First-principles data

Formula  Symmetry  System  Method  D(E) averaged from about 0.4 eV below to about 0.4 eV above EF [states/eV per atom]
Ag3Al5  P2/m  neutral Al-on-Ag antisite (next to 5 Ag and 7 Al), 32-atom cell  DFT-r2SCAN  0.291
ZrTaIr6  P4/mmm  neutral Ir vacancy (site 1 of 2), 32-atom cell  HSE12  0.384
CaMg2Cu2  No. 139  -  optB88-vdW  0.462
MAX-phase Zr2InN  -  N-site Cl, 1 in 8  DFT-HSE06  0.349